Relaxed structures from a DFT study of Ta on Mg's site in MgZnO2 (Pmc21)

They can include metastable forms and reference structures, such as a clean host or a free molecule. Learned potentials proposed many of the starting structures, and made any amorphous part.

A periodic cell (Mg15O32TaZn16, charge +3), relaxed in r2SCAN with forces of up to 0.27 eV/Å left:
64
Lattice="-6.5291 5.614 5.1527 -6.5291 5.614 -5.1527 -6.5291 -5.614 5.1527" pbc="T T T"
Mg -6.526 4.59 -2.478
O -8.181 3.741 -1.996
O -4.871 3.742 -1.997
O -9.805 6.53 -1.975
Mg -9.701 0.94 -0.014
Mg -3.349 0.939 -0.013
Mg -6.526 0.979 0.008
Zn -8.159 3.746 -0.011
Zn -4.895 3.745 -0.011
Zn -11.405 3.887 -0.038
Mg -9.792 6.548 0.001
Mg -13.055 6.57 0.017
Zn -11.281 9.25 -0.044
Ta -13.059 0.939 0.066
O -11.466 1.822 0.558
O -8.151 1.889 0.608
O -4.9 1.888 0.606
O -13.054 4.673 0.617
O -9.783 4.686 0.608
O -6.527 4.735 0.552
O -11.415 7.455 0.606
O -13.055 10.368 0.61
Mg -6.525 4.586 2.499
Mg -9.786 -0.95 2.576
Mg -3.266 -0.952 2.575
Mg -6.526 -0.938 2.561
Zn -8.133 1.869 2.585
Zn -4.918 1.867 2.583
Mg -13.055 4.673 2.596
Mg -9.783 4.663 2.572
Zn -14.676 7.469 2.594
Zn -11.435 7.47 2.593
Zn -14.747 1.899 2.737
Zn -11.363 1.899 2.736
O -13.054 0.92 3.021
O -8.145 -1.877 3.167
O -4.907 -1.879 3.167
O -9.775 0.917 3.18
O -6.526 0.914 3.204
O -14.694 3.763 3.16
O -11.416 3.763 3.161
O -8.146 3.768 3.175
O -4.905 3.766 3.175
O -16.343 6.531 3.187
O -13.055 6.536 3.192
O -9.767 6.532 3.187
Zn -8.175 -1.724 5.115
Mg -13.057 0.966 5.069
Zn -8.3 3.638 5.109
Mg -9.789 0.936 5.156
Zn -14.667 3.783 5.153
Zn -11.444 3.779 5.153
O -8.116 -3.788 5.711
O -14.673 1.866 5.697
O -11.439 1.863 5.696
O -9.799 -0.928 5.76
O -8.165 1.842 5.76
O -16.327 4.706 5.758
O -13.054 4.715 5.753
O -9.784 4.705 5.757
Zn -14.82 1.941 7.63
Zn -11.294 1.939 7.63
Mg -9.798 -0.952 7.724
O -13.052 0.884 8.495

A periodic cell (Mg15O32TaZn16, charge +1), relaxed in r2SCAN with forces of up to 0.39 eV/Å left:
64
Lattice="-6.5291 5.614 5.1527 -6.5291 5.614 -5.1527 -6.5291 -5.614 5.1527" pbc="T T T"
Mg -9.796 4.656 -2.565
Mg -6.528 4.556 -2.453
O -8.188 3.729 -1.978
O -4.867 3.728 -1.978
O -9.815 6.517 -1.951
Mg -9.711 0.94 -0.008
Mg -3.344 0.94 -0.008
Mg -6.528 0.98 0.012
Zn -8.164 3.748 0.01
Zn -4.891 3.747 0.01
Zn -11.412 3.887 -0.029
Mg -9.794 6.55 0.021
Mg -13.058 6.575 0.025
Zn -11.294 9.267 -0.037
Ta -13.063 0.921 0.19
O -11.451 1.84 0.572
O -8.153 1.882 0.61
O -4.902 1.882 0.61
O -13.056 4.692 0.635
O -9.783 4.693 0.629
O -6.527 4.742 0.572
O -11.419 7.459 0.611
O -13.055 10.32 0.658
Mg -6.528 4.609 2.529
Mg -9.789 -0.957 2.589
Mg -6.528 -0.944 2.573
Zn -8.137 1.856 2.593
Zn -4.921 1.855 2.593
Mg -13.057 4.676 2.607
Mg -9.781 4.664 2.587
Zn -14.694 7.46 2.599
Zn -11.422 7.458 2.6
Zn -14.767 1.911 2.747
Zn -11.349 1.91 2.747
O -13.058 0.902 2.958
O -8.149 -1.877 3.171
O -4.908 -1.877 3.171
O -9.772 0.904 3.201
O -6.529 0.903 3.216
O -14.698 3.778 3.176
O -11.417 3.776 3.176
O -8.147 3.758 3.171
O -4.909 3.757 3.171
O -16.353 6.527 3.196
O -13.058 6.538 3.2
O -9.761 6.527 3.197
Zn -8.172 -1.726 5.123
Mg -13.057 0.962 5.057
Zn -8.289 3.656 5.116
Mg -9.791 0.936 5.174
Zn -14.667 3.781 5.176
Zn -11.447 3.779 5.176
O -8.136 -3.772 5.728
O -14.668 1.858 5.697
O -11.446 1.857 5.697
O -9.801 -0.921 5.78
O -8.167 1.847 5.764
O -16.33 4.715 5.775
O -13.057 4.731 5.769
O -9.785 4.715 5.775
Mg -9.805 -0.949 7.739
Zn -14.768 1.914 7.659
Zn -11.347 1.914 7.659
O -13.057 0.854 8.613

A periodic cell (Mg15O32TaZn16, charge +2, atomic moments summing to 0.5 μB), relaxed in r2SCAN with forces of up to 0.15 eV/Å left:
64
Lattice="-6.5291 5.614 5.1527 -6.5291 5.614 -5.1527 -6.5291 -5.614 5.1527" pbc="T T T"
Mg -6.524 4.584 -2.483
O -8.181 3.739 -2.007
O -4.865 3.738 -2.007
O -9.806 6.525 -1.983
Zn -11.281 9.275 -0.052
Mg -9.707 0.949 -0.022
Mg -3.339 0.948 -0.021
Mg -6.523 0.987 -0.002
Zn -8.157 3.753 -0.02
Zn -4.888 3.753 -0.019
Zn -11.41 3.887 -0.049
Mg -13.053 6.58 0.007
Mg -9.791 6.556 -0.007
Ta -13.05 0.928 0.081
O -11.469 1.833 0.544
O -6.522 4.743 0.546
O -8.149 1.891 0.595
O -4.897 1.891 0.596
O -13.052 4.691 0.614
O -9.781 4.695 0.602
O -11.415 7.467 0.593
O -13.052 10.367 0.613
Mg -6.523 -0.94 2.548
Mg -6.522 4.596 2.493
Mg -9.782 -0.952 2.57
Mg -3.265 -0.954 2.569
Zn -8.128 1.865 2.575
Zn -4.919 1.865 2.575
Mg -13.052 4.676 2.587
Mg -9.777 4.662 2.564
Zn -14.679 7.465 2.583
Zn -11.426 7.464 2.583
Zn -14.743 1.897 2.719
Zn -11.362 1.897 2.719
O -13.052 0.91 3.006
O -14.691 3.769 3.145
O -11.412 3.769 3.146
O -8.139 -1.876 3.152
O -4.907 -1.877 3.153
O -9.769 0.913 3.172
O -6.524 0.906 3.197
O -8.14 3.768 3.158
O -4.904 3.767 3.159
O -16.341 6.525 3.18
O -13.052 6.535 3.184
O -9.764 6.525 3.182
Zn -8.165 -1.726 5.104
Mg -9.784 0.943 5.148
Mg -13.052 0.968 5.052
Zn -8.293 3.663 5.1
Zn -14.665 3.783 5.142
Zn -11.439 3.782 5.143
O -8.104 -3.783 5.695
O -14.668 1.863 5.685
O -11.437 1.863 5.686
O -8.16 1.854 5.746
O -13.052 4.727 5.741
O -9.792 -0.919 5.754
O -16.317 4.721 5.756
O -9.787 4.721 5.755
Zn -14.802 1.929 7.629
Zn -11.31 1.926 7.631
Mg -9.798 -0.952 7.716
O -13.049 0.878 8.519

A periodic cell (Mg39O80TaZn40, charge +3), relaxed in r2SCAN with forces of up to 0.21 eV/Å left:
160
Lattice="13.0582 0 0 6.5291 5.614 -10.3053 6.5291 11.228 5.1527" pbc="T T T"
Mg 9.814 4.632 -7.706
Mg 13.059 4.645 -7.726
Mg 16.303 4.63 -7.708
Zn 11.458 7.499 -7.706
Zn 14.659 7.497 -7.705
Mg 9.818 10.3 -7.719
Mg 13.058 10.287 -7.729
Mg 16.295 10.3 -7.719
Mg 19.584 10.31 -7.703
Mg 6.529 4.576 -7.591
Zn 8.222 7.516 -7.51
Zn 17.893 7.511 -7.508
O 6.53 6.522 -7.259
O 17.946 9.388 -7.166
O 21.224 9.392 -7.166
O 9.811 6.514 -7.129
O 13.058 6.512 -7.117
O 16.303 6.511 -7.127
O 11.429 9.372 -7.139
O 14.684 9.37 -7.138
O 13.057 12.16 -7.119
O 16.309 12.164 -7.117
O 19.584 12.172 -7.13
O 22.861 12.164 -7.117
Zn 11.442 3.74 -5.173
Zn 14.677 3.735 -5.175
Mg 6.529 6.545 -5.175
Mg 13.058 12.156 -5.152
Mg 19.587 12.196 -5.16
Zn 14.855 14.856 -5.19
Zn 24.32 14.855 -5.191
Zn 4.869 3.706 -5.139
Zn 8.19 3.704 -5.137
Mg 9.828 6.544 -5.134
Mg 16.288 6.543 -5.132
Mg 13.058 6.558 -5.146
Zn 11.435 9.349 -5.145
Zn 14.676 9.349 -5.144
Zn 8.165 9.37 -5.138
Zn 17.944 9.369 -5.138
Mg 9.789 12.154 -5.147
Mg 16.326 12.154 -5.147
Zn 17.98 14.967 -5.142
Zn 21.198 14.967 -5.145
O 6.53 4.67 -4.616
O 8.165 7.456 -4.642
O 11.436 7.466 -4.559
O 14.68 7.467 -4.559
O 17.952 7.455 -4.641
O 9.795 10.29 -4.555
O 16.317 10.291 -4.555
O 19.584 10.31 -4.587
O 11.431 13.067 -4.551
O 14.684 13.068 -4.551
O 17.945 13.091 -4.578
O 21.229 13.091 -4.579
O 9.811 4.669 -4.548
O 13.06 4.677 -4.545
O 16.306 4.667 -4.547
O 13.056 10.3 -4.537
O 16.314 15.939 -4.527
O 19.589 15.94 -4.542
O 22.863 15.939 -4.528
O 13.058 15.986 -4.509
Zn 4.917 1.859 -2.578
Zn 8.134 1.857 -2.578
Zn 11.267 1.939 -2.649
Zn 14.847 1.938 -2.648
Mg 6.528 4.646 -2.62
Mg 9.782 4.67 -2.581
Mg 13.057 4.667 -2.59
Mg 16.333 4.671 -2.58
Zn 8.161 7.473 -2.62
Zn 11.434 7.487 -2.57
Zn 14.678 7.487 -2.571
Zn 17.957 7.473 -2.619
Mg 9.798 10.25 -2.583
Mg 13.059 10.258 -2.567
Mg 16.319 10.251 -2.583
Mg 19.587 10.26 -2.611
Zn 11.422 13.055 -2.557
Zn 14.695 13.056 -2.557
Zn 17.957 13.076 -2.596
Zn 21.218 13.075 -2.597
O 4.895 3.742 -2.004
O 8.162 3.74 -2.006
O 11.432 3.737 -1.964
O 14.682 3.737 -1.965
O 6.53 6.518 -2.026
O 9.789 6.531 -1.987
O 13.057 6.513 -1.951
O 16.325 6.532 -1.988
O 8.155 9.347 -2.023
O 17.962 9.347 -2.023
O 11.426 9.358 -1.979
O 14.691 9.358 -1.978
O 9.783 12.125 -1.988
O 13.058 12.134 -1.962
O 16.334 12.125 -1.988
O 19.588 12.127 -2.005
O 11.403 14.95 -1.988
O 14.714 14.951 -1.987
O 17.966 14.954 -1.991
O 21.208 14.952 -1.992
Mg 19.588 12.172 -0.055
Mg 3.356 0.935 0.008
Mg 9.704 0.935 0.007
Mg 6.53 0.969 0.018
Zn 4.927 3.762 -0.013
Zn 8.132 3.761 -0.015
Zn 11.394 3.914 -0.017
Zn 14.718 3.914 -0.017
Mg 6.53 6.583 -0.044
Mg 9.771 6.603 -0.012
Mg 13.059 6.606 0.018
Mg 16.345 6.602 -0.013
Zn 8.163 9.365 -0.04
Zn 11.431 9.356 0.007
Zn 14.694 9.356 0.007
Zn 17.959 9.364 -0.04
Mg 9.792 12.159 -0.03
Mg 13.059 12.16 0.008
Mg 16.328 12.16 -0.03
Ta 13.058 0.936 0.102
O 1.585 1.823 0.574
O 11.474 1.823 0.574
O 4.906 1.889 0.606
O 8.154 1.889 0.606
O 3.286 4.71 0.605
O 6.53 4.722 0.6
O 9.77 4.712 0.606
O 13.056 4.687 0.617
O 8.143 7.497 0.58
O 11.411 7.47 0.595
O 14.707 7.469 0.596
O 17.974 7.496 0.579
O 9.783 10.305 0.598
O 13.061 10.296 0.618
O 16.34 10.306 0.597
O 19.59 10.328 0.598
O 11.414 13.06 0.596
O 14.705 13.058 0.596
O 17.972 13.068 0.595
O 21.206 13.065 0.596
Mg 6.529 10.186 2.524
Zn 4.9 7.467 2.556
Zn 8.152 7.47 2.558
Zn 11.414 7.497 2.583
Zn 14.697 7.496 2.585
Mg 9.801 10.262 2.555
Mg 13.058 10.261 2.585
Mg 16.316 10.262 2.554
O 8.157 9.382 3.185
O 11.416 9.378 3.184
O 14.7 9.378 3.182
O 17.959 9.38 3.184
O 9.782 12.131 3.212
O 13.055 12.135 3.2
O 16.332 12.132 3.21
O 19.587 12.096 3.388

A periodic cell (Mg15O32TaZn16, charge +3), relaxed in HSE06 with forces of up to 0.21 eV/Å left:
64
Lattice="-6.5291 5.614 5.1527 -6.5291 5.614 -5.1527 -6.5291 -5.614 5.1527" pbc="T T T"
Mg -9.79 4.666 -2.577
Mg -6.526 4.6 -2.472
O -8.176 3.743 -1.996
O -4.876 3.743 -1.996
O -9.801 6.533 -1.975
Mg -9.703 0.938 -0.018
Mg -3.349 0.937 -0.017
Mg -6.526 0.979 0.007
Zn -8.159 3.74 -0.011
Zn -4.892 3.74 -0.011
Zn -11.408 3.89 -0.042
Mg -13.055 6.576 0.013
Mg -9.793 6.551 0.003
Zn -11.275 9.257 -0.046
Ta -13.056 0.934 0.06
O -11.48 1.817 0.553
O -8.154 1.883 0.606
O -4.898 1.883 0.606
O -13.056 4.676 0.609
O -9.785 4.686 0.606
O -6.526 4.728 0.558
O -11.417 7.462 0.607
O -13.056 10.385 0.609
Mg -6.526 4.578 2.504
Mg -9.792 -0.948 2.576
Mg -6.526 -0.938 2.56
Zn -8.133 1.862 2.581
Zn -4.92 1.862 2.581
Mg -13.055 4.672 2.591
Mg -9.781 4.661 2.572
Zn -14.673 7.471 2.594
Zn -11.437 7.471 2.594
Zn -14.741 1.902 2.739
Zn -11.369 1.902 2.74
O -13.055 0.924 3.033
O -8.148 -1.874 3.165
O -4.904 -1.874 3.165
O -9.78 0.92 3.178
O -6.526 0.911 3.201
O -14.694 3.765 3.159
O -11.417 3.766 3.16
O -8.147 3.761 3.175
O -4.905 3.762 3.175
O -16.339 6.53 3.184
O -13.055 6.533 3.189
O -9.771 6.53 3.184
Zn -8.173 -1.725 5.11
Mg -13.055 0.961 5.082
Zn -8.306 3.644 5.107
Mg -9.788 0.937 5.156
Zn -14.664 3.778 5.151
Zn -11.447 3.778 5.152
O -8.099 -3.799 5.704
O -14.673 1.862 5.705
O -11.437 1.863 5.706
O -9.795 -0.929 5.758
O -8.164 1.848 5.759
O -16.32 4.708 5.757
O -13.056 4.715 5.751
O -9.79 4.708 5.757
Zn -14.826 1.944 7.636
Zn -11.287 1.942 7.637
Mg -9.8 -0.953 7.724
O -13.054 0.878 8.509

A periodic cell (Mg15O32TaZn16, charge +2, net moment 1 μB), relaxed in HSE06 with forces of up to 0.20 eV/Å left:
64
Lattice="-6.5291 5.614 5.1527 -6.5291 5.614 -5.1527 -6.5291 -5.614 5.1527" pbc="T T T"
Mg -9.787 4.669 -2.574
Mg -6.526 4.595 -2.437
O -8.18 3.737 -1.965
O -4.871 3.738 -1.965
O -9.803 6.542 -1.973
Mg -9.661 0.901 -0.053
Mg -3.391 0.9 -0.053
Mg -6.526 0.963 0.002
Zn -8.153 3.745 0.021
Zn -4.898 3.745 0.021
Zn -11.399 3.822 -0.031
Mg -13.054 6.556 0.006
Mg -9.799 6.561 0.007
Zn -11.357 9.31 -0.015
Ta -13.056 0.966 0.14
O -11.349 1.774 0.506
O -8.137 1.876 0.608
O -4.914 1.876 0.608
O -13.055 4.653 0.598
O -9.791 4.687 0.606
O -6.526 4.746 0.593
O -11.431 7.475 0.591
O -13.055 10.35 0.724
Mg -9.793 -0.945 2.578
Mg -6.525 -0.942 2.563
Zn -8.13 1.883 2.589
Zn -4.921 1.884 2.589
Mg -13.055 4.654 2.579
Mg -9.78 4.657 2.571
Mg -6.526 4.7 2.567
Zn -14.669 7.478 2.576
Zn -11.44 7.478 2.576
Zn -14.746 1.893 2.655
Zn -11.364 1.893 2.653
O -13.055 0.926 3.036
O -16.318 6.529 3.148
O -9.79 6.529 3.148
O -8.157 -1.855 3.165
O -4.894 -1.856 3.166
O -9.777 0.928 3.179
O -6.525 0.916 3.194
O -14.696 3.751 3.15
O -11.413 3.751 3.15
O -8.132 3.785 3.182
O -4.919 3.786 3.182
O -13.054 6.522 3.181
Zn -8.181 -1.791 5.122
Mg -13.055 0.973 5.081
Zn -11.44 3.749 5.147
Zn -8.223 3.695 5.138
Zn -14.669 3.75 5.147
Mg -9.781 0.947 5.16
O -8.233 -3.84 5.658
O -14.676 1.854 5.715
O -11.433 1.854 5.715
O -8.149 1.86 5.744
O -13.054 4.7 5.745
O -9.79 -0.927 5.758
O -16.313 4.683 5.755
O -9.796 4.682 5.755
Mg -9.801 -0.957 7.723
Zn -14.768 1.927 7.673
Zn -11.341 1.927 7.673
O -13.054 1.027 8.487

A periodic cell (Mg15O32TaZn16, charge +1), relaxed in HSE06 with forces of up to 0.49 eV/Å left:
64
Lattice="-6.5291 5.614 5.1527 -6.5291 5.614 -5.1527 -6.5291 -5.614 5.1527" pbc="T T T"
Mg -9.79 4.663 -2.563
Mg -6.528 4.583 -2.441
O -8.183 3.731 -1.977
O -4.874 3.731 -1.977
O -9.811 6.525 -1.953
Mg -9.715 0.936 -0.009
Mg -3.343 0.936 -0.009
Mg -6.528 0.978 0.012
Zn -8.168 3.748 0.011
Zn -4.889 3.748 0.011
Zn -11.419 3.884 -0.033
Mg -9.797 6.548 0.022
Mg -13.057 6.579 0.02
Zn -11.29 9.275 -0.036
Ta -13.055 0.908 0.158
O -11.483 1.822 0.565
O -8.157 1.881 0.608
O -4.899 1.882 0.608
O -13.057 4.696 0.628
O -9.791 4.688 0.624
O -6.528 4.729 0.581
O -11.421 7.468 0.609
O -13.057 10.354 0.655
Mg -6.528 4.591 2.532
Mg -9.795 -0.95 2.589
Mg -6.528 -0.942 2.569
Zn -8.139 1.852 2.588
Zn -4.919 1.851 2.588
Mg -13.057 4.676 2.603
Mg -9.783 4.664 2.584
Zn -14.684 7.462 2.597
Zn -11.431 7.462 2.597
Zn -14.75 1.9 2.753
Zn -11.365 1.901 2.752
O -13.058 0.91 3.027
O -8.152 -1.874 3.169
O -4.905 -1.874 3.169
O -9.776 0.911 3.2
O -6.529 0.907 3.21
O -14.697 3.77 3.172
O -11.418 3.77 3.172
O -8.152 3.751 3.173
O -4.905 3.751 3.173
O -16.342 6.529 3.194
O -13.058 6.536 3.199
O -9.773 6.529 3.194
Zn -8.166 -1.728 5.119
Mg -13.057 0.957 5.096
Zn -8.295 3.661 5.117
Mg -9.788 0.934 5.174
Zn -14.666 3.779 5.169
Zn -11.448 3.78 5.169
O -8.104 -3.792 5.719
O -14.675 1.862 5.707
O -11.439 1.862 5.707
O -9.794 -0.926 5.776
O -8.165 1.855 5.762
O -16.324 4.713 5.774
O -13.057 4.726 5.765
O -9.79 4.713 5.774
Mg -9.802 -0.95 7.736
Zn -14.79 1.921 7.661
Zn -11.325 1.921 7.661
O -13.056 0.85 8.598

A periodic cell (Mg15O32TaZn16, charge +2, net moment 1 μB), relaxed in HSE06 with forces of up to 0.15 eV/Å left:
64
Lattice="-6.5291 5.614 5.1527 -6.5291 5.614 -5.1527 -6.5291 -5.614 5.1527" pbc="T T T"
Mg -6.523 4.598 -2.474
O -8.174 3.741 -2.003
O -4.872 3.741 -2.004
O -9.801 6.533 -1.982
Zn -11.409 3.891 -0.051
Zn -11.278 9.268 -0.055
Mg -9.702 0.939 -0.028
Mg -3.344 0.938 -0.027
Mg -6.523 0.981 -0.005
Zn -8.159 3.747 -0.017
Zn -4.887 3.747 -0.018
Mg -13.052 6.581 0.001
Mg -9.79 6.553 -0.006
Ta -13.052 0.928 0.073
O -11.476 1.822 0.542
O -8.151 1.886 0.592
O -4.895 1.887 0.592
O -13.052 4.69 0.605
O -9.783 4.691 0.598
O -6.523 4.73 0.552
O -11.413 7.467 0.592
O -13.052 10.377 0.612
Mg -6.523 -0.937 2.549
Mg -6.522 4.583 2.498
Mg -9.789 -0.945 2.567
Mg -3.257 -0.947 2.567
Zn -8.132 1.862 2.57
Zn -4.915 1.861 2.57
Mg -13.052 4.677 2.583
Mg -9.778 4.666 2.562
Zn -14.674 7.471 2.579
Zn -11.431 7.471 2.579
Zn -14.74 1.904 2.729
Zn -11.365 1.904 2.729
O -13.052 0.922 3.025
O -8.146 -1.87 3.153
O -4.9 -1.87 3.153
O -9.774 0.92 3.171
O -6.523 0.912 3.19
O -14.692 3.77 3.15
O -11.412 3.77 3.151
O -8.146 3.761 3.16
O -4.9 3.76 3.16
O -16.335 6.533 3.174
O -13.052 6.539 3.179
O -9.769 6.533 3.175
Zn -8.166 -1.722 5.102
Mg -9.786 0.94 5.148
Mg -13.052 0.963 5.074
Zn -8.296 3.655 5.098
Zn -14.661 3.781 5.144
Zn -11.443 3.781 5.144
O -8.099 -3.791 5.695
O -14.67 1.866 5.693
O -11.434 1.866 5.693
O -8.161 1.854 5.744
O -13.052 4.723 5.742
O -9.792 -0.923 5.75
O -16.318 4.712 5.75
O -9.786 4.712 5.75
Zn -14.807 1.937 7.632
Zn -11.301 1.935 7.634
Mg -9.797 -0.948 7.714
O -13.049 0.87 8.52

A periodic cell (Mg15O32TaZn16, charge +3), relaxed in DD-RSH-CAM with forces of up to 0.33 eV/Å left:
64
Lattice="-6.5291 5.614 5.1527 -6.5291 5.614 -5.1527 -6.5291 -5.614 5.1527" pbc="T T T"
Mg -9.783 4.676 -2.578
Mg -6.526 4.613 -2.462
O -8.171 3.749 -1.999
O -4.882 3.749 -1.999
O -9.797 6.535 -1.968
Mg -9.697 0.924 -0.023
Mg -3.355 0.924 -0.023
Mg -6.526 0.969 0.004
Zn -8.162 3.738 -0.009
Zn -4.89 3.738 -0.009
Zn -11.408 3.895 -0.045
Mg -9.793 6.545 0.003
Mg -13.055 6.573 0.009
Zn -11.277 9.257 -0.047
Ta -13.056 0.93 0.058
O -11.486 1.809 0.548
O -8.155 1.873 0.596
O -4.897 1.873 0.597
O -13.056 4.68 0.608
O -9.785 4.689 0.609
O -6.526 4.72 0.571
O -11.415 7.458 0.598
O -13.056 10.395 0.616
Mg -6.526 4.567 2.51
Mg -9.799 -0.938 2.575
Mg -6.526 -0.931 2.561
Zn -8.137 1.855 2.576
Zn -4.915 1.856 2.576
Mg -13.055 4.679 2.586
Mg -9.784 4.669 2.571
Zn -14.67 7.473 2.59
Zn -11.44 7.473 2.59
Zn -14.737 1.904 2.744
Zn -11.373 1.905 2.745
O -13.055 0.928 3.051
O -8.153 -1.864 3.158
O -4.899 -1.864 3.159
O -9.784 0.921 3.185
O -6.526 0.913 3.202
O -14.694 3.771 3.158
O -11.417 3.771 3.158
O -8.152 3.76 3.17
O -4.9 3.761 3.17
O -16.336 6.534 3.185
O -13.055 6.533 3.191
O -9.774 6.534 3.185
Zn -8.174 -1.721 5.108
Mg -13.055 0.95 5.1
Zn -8.304 3.643 5.106
Mg -9.789 0.931 5.156
Zn -14.662 3.78 5.151
Zn -11.449 3.78 5.152
O -8.093 -3.809 5.699
O -14.675 1.86 5.702
O -11.435 1.86 5.703
O -9.795 -0.926 5.761
O -8.166 1.843 5.751
O -16.321 4.705 5.759
O -13.056 4.715 5.759
O -9.79 4.705 5.759
Zn -14.828 1.947 7.638
Zn -11.286 1.945 7.639
Mg -9.797 -0.945 7.723
O -13.054 0.872 8.518

A periodic cell (Mg15O32TaZn16, charge +2, net moment 1 μB), relaxed in DD-RSH-CAM with forces of up to 0.34 eV/Å left:
64
Lattice="-6.5291 5.614 5.1527 -6.5291 5.614 -5.1527 -6.5291 -5.614 5.1527" pbc="T T T"
Mg -6.523 4.616 -2.464
O -8.17 3.749 -2.007
O -4.876 3.749 -2.007
O -9.795 6.534 -1.974
Zn -11.409 3.894 -0.055
Zn -11.275 9.266 -0.057
Mg -9.704 0.928 -0.034
Mg -3.341 0.928 -0.033
Mg -6.523 0.974 -0.007
Zn -8.162 3.742 -0.016
Zn -4.884 3.742 -0.016
Mg -9.79 6.546 -0.004
Ta -13.053 0.924 0.063
O -11.497 1.809 0.536
O -8.155 1.873 0.585
O -4.89 1.873 0.584
O -13.052 4.696 0.599
O -9.783 4.691 0.6
O -6.523 4.718 0.565
O -11.414 7.462 0.586
O -13.052 10.391 0.615
Mg -6.523 -0.925 2.548
Mg -6.523 4.575 2.503
Mg -9.795 -0.935 2.564
Mg -3.251 -0.935 2.564
Zn -8.141 1.856 2.566
Zn -4.905 1.856 2.566
Mg -13.052 4.685 2.574
Mg -9.781 4.671 2.559
Zn -14.669 7.474 2.577
Zn -11.436 7.474 2.578
Zn -14.727 1.901 2.738
Zn -11.377 1.902 2.738
O -8.15 -1.856 3.146
O -4.896 -1.857 3.146
O -13.052 0.921 3.069
O -14.689 3.776 3.148
O -11.415 3.776 3.148
O -9.78 0.92 3.179
O -6.523 0.92 3.188
O -8.149 3.761 3.155
O -4.897 3.761 3.155
O -16.328 6.533 3.175
O -13.052 6.537 3.182
O -9.776 6.533 3.175
Zn -8.166 -1.721 5.098
Mg -9.785 0.932 5.148
Mg -13.052 0.951 5.107
Mg -6.523 0.965 5.146
Zn -8.299 3.653 5.096
Zn -14.659 3.781 5.144
Zn -11.445 3.781 5.144
O -8.078 -3.805 5.688
O -8.161 1.848 5.738
O -14.675 1.863 5.693
O -11.429 1.863 5.693
O -13.052 4.724 5.747
O -9.791 -0.923 5.753
O -16.316 4.712 5.75
O -9.788 4.712 5.75
Zn -14.82 1.946 7.634
Zn -11.286 1.945 7.635
Mg -9.794 -0.943 7.711
O -13.05 0.87 8.519

A periodic cell (Mg15O32TaZn16, charge +2, net moment 1 μB), relaxed in DD-RSH-CAM:
64
Lattice="-6.5291 5.614 5.1527 -6.5291 5.614 -5.1527 -6.5291 -5.614 5.1527" pbc="T T T"
Mg -9.785 4.674 -2.577
Mg -6.526 4.61 -2.46
O -8.173 3.747 -1.975
O -4.879 3.747 -1.975
O -9.803 6.537 -1.965
Mg -9.672 0.903 -0.044
Mg -3.38 0.903 -0.044
Mg -6.525 0.956 0
Zn -8.154 3.743 0.015
Zn -4.897 3.743 0.015
Zn -11.393 3.83 -0.032
Mg -13.054 6.551 0.006
Mg -9.795 6.554 0.008
Zn -11.357 9.303 -0.015
Ta -13.055 0.975 0.133
O -11.36 1.784 0.52
O -8.139 1.868 0.6
O -4.912 1.868 0.6
O -13.055 4.652 0.599
O -9.785 4.691 0.612
O -6.526 4.737 0.593
O -11.427 7.463 0.589
O -13.055 10.343 0.702
Mg -9.796 -0.94 2.576
Mg -6.525 -0.936 2.565
Zn -8.133 1.875 2.586
Zn -4.918 1.875 2.586
Mg -13.055 4.663 2.578
Mg -9.781 4.668 2.572
Mg -6.526 4.679 2.561
Zn -14.67 7.479 2.577
Zn -11.438 7.479 2.577
Zn -14.749 1.896 2.666
Zn -11.361 1.897 2.665
O -13.055 0.934 3.042
O -8.159 -1.853 3.159
O -4.892 -1.854 3.159
O -9.778 0.924 3.188
O -6.525 0.914 3.198
O -14.696 3.759 3.151
O -11.413 3.759 3.151
O -8.139 3.781 3.177
O -4.912 3.782 3.177
O -16.32 6.534 3.161
O -13.054 6.524 3.184
O -9.788 6.534 3.161
Zn -8.187 -1.784 5.12
Mg -13.055 0.962 5.091
Zn -8.223 3.688 5.137
Zn -11.439 3.756 5.15
Mg -9.785 0.94 5.16
Zn -14.67 3.756 5.15
O -8.222 -3.83 5.672
O -8.153 1.849 5.741
O -14.676 1.855 5.71
O -11.434 1.854 5.71
O -9.795 -0.923 5.765
O -16.317 4.686 5.756
O -13.054 4.701 5.753
O -9.792 4.686 5.756
Mg -9.799 -0.946 7.725
Zn -14.761 1.922 7.675
Zn -11.348 1.922 7.675
O -13.055 1 8.47

A periodic cell (Mg15O32TaZn16, charge +1), relaxed in DD-RSH-CAM with forces of up to 0.37 eV/Å left:
64
Lattice="-6.5291 5.614 5.1527 -6.5291 5.614 -5.1527 -6.5291 -5.614 5.1527" pbc="T T T"
Mg -9.784 4.676 -2.565
Mg -6.528 4.608 -2.43
O -8.177 3.741 -1.981
O -4.88 3.74 -1.981
O -9.803 6.528 -1.948
Mg -9.711 0.921 -0.015
Mg -3.345 0.921 -0.015
Mg -6.528 0.968 0.012
Zn -8.169 3.742 0.011
Zn -4.886 3.741 0.011
Zn -11.42 3.885 -0.031
Mg -9.796 6.541 0.02
Mg -13.057 6.579 0.012
Zn -11.288 9.272 -0.035
Ta -13.059 0.914 0.099
O -11.501 1.803 0.558
O -8.161 1.868 0.602
O -4.896 1.868 0.601
O -13.057 4.705 0.625
O -9.79 4.689 0.625
O -6.528 4.714 0.594
O -11.419 7.462 0.603
O -13.056 10.382 0.656
Mg -6.528 4.573 2.533
Mg -9.802 -0.938 2.588
Mg -6.528 -0.934 2.57
Zn -8.148 1.847 2.585
Zn -4.909 1.847 2.585
Mg -13.057 4.682 2.597
Mg -9.787 4.668 2.581
Zn -14.676 7.468 2.595
Zn -11.44 7.468 2.595
Zn -14.731 1.896 2.762
Zn -11.384 1.896 2.762
O -13.058 0.911 3.094
O -8.158 -1.858 3.166
O -4.898 -1.858 3.166
O -9.783 0.914 3.204
O -6.529 0.911 3.207
O -14.695 3.775 3.171
O -11.42 3.774 3.17
O -8.157 3.751 3.171
O -4.9 3.751 3.171
O -16.331 6.529 3.195
O -13.058 6.534 3.204
O -9.784 6.529 3.195
Zn -8.165 -1.727 5.121
Mg -13.057 0.946 5.138
Zn -8.297 3.659 5.118
Mg -9.79 0.928 5.172
Zn -14.664 3.777 5.169
Zn -11.45 3.777 5.169
O -8.086 -3.809 5.712
O -14.681 1.859 5.712
O -11.433 1.859 5.712
O -9.795 -0.925 5.777
O -8.166 1.848 5.755
O -16.321 4.709 5.776
O -13.057 4.724 5.771
O -9.793 4.709 5.776
Mg -9.799 -0.946 7.733
Zn -14.809 1.934 7.665
Zn -11.306 1.934 7.665
O -13.056 0.849 8.568
